Calculated properties

Task: estimate the HSE06-D3(BJ)//r2SCAN+rVV10 with a ωB97M-V cluster correction result for the reaction (O)2Si(SiCl3)Cl* + H2O → (O)2Si(SiCl3)(OH)* + HCl (co-reactant's ligand exchange; following O-H* + Si2Cl6 → O-Si(SiCl3)Cl2* + HCl and then O-H* + O-Si(SiCl3)Cl2* → (O)2Si(SiCl3)Cl* + HCl; the grafted Si is bonded to two O of the surface; SiCl3 = trichlorosilyl) on amorphous SiO2 with 4.1 OH per nm² (1.45 nm² cell) (remark: r2SCAN+rVV10 missed its lab check on barriers; a higher saddle may lie on the way; one patch of a glass that a learned potential made).
Answer: activation energy from the adsorbed state 0.81 eV, ΔE‡ relative to separated reactants 0.30 eV and reverse activation barrier Ea,r with respect to the adsorbed products 0.75 eV

Q: What does ωB97M-V//r2SCAN+rVV10 with a CCSD(T) cluster correction give for the etch step (*N)2(*NH)Si(NH2) + HF(g) + H2O(g) → (*N)2(*NH)SiF + H2O(g) + NH3(g) (HF replacing NH2, with H2O as the proton's relay) on β-Si3N4(0001) with a NH2 coverage of 6.0 nm⁻² and a NH coverage of 6.0 nm⁻² (surface area of 1.50 nm² per cell) (remark: r2SCAN+rVV10 missed its lab check on barriers; a lower path may exist)?
A: The activation energy from the adsorbed state is 1.14 eV, the energy of the transition state relative to the isolated reactants is -0.14 eV and the reverse barrier height referenced to the adsorbed products is 1.66 eV.

Task: estimate the rev-vdW-DF2//r2SCAN+rVV10 result for the etch step (*Si)2(*SiH)Si(NH2) + HF(g) + HF(g) → (*Si)2SiF(NH2) + *SiH2 + HF(g) (HF breaking the Si-Si dimer bond, with a second HF as the proton's relay) on silicon (100)-(2×1) surface whose dimers each carry one NH2 and one H, with NH2 always on the same side of the row (simulation cell of 1.18 nm²) (remark: r2SCAN+rVV10 missed its lab check on barriers; a higher saddle may lie on the way; the relay never takes the proton).
Answer: activation energy from the adsorbed state 1.82 eV, E(TS) − E(separated reactants) 0.18 eV and activation energy Ea of the reverse reaction from an intermediate 1.96 eV

Q: What does ωB97M-V//r2SCAN+rVV10 give for the reaction Ge-H* + Zr(NMe2)4 → Ge-Zr(NMe2)3* + HNMe2 (ligand exchange on a hydrogen-ended surface) on Ge(100)-(2×1), with one H on each dimer atom (1.28 nm² cell) (remark: not checked against measurements)?
A: The activation energy from the adsorbed state is 0.51 eV, the apparent activation energy (TS relative to the separated reactants) is -0.31 eV, the Eb,rev referenced to the adsorbed products is 0.77 eV and the overall activation energy, largest rise from any state to a later one, with desorption included is 0.51 eV.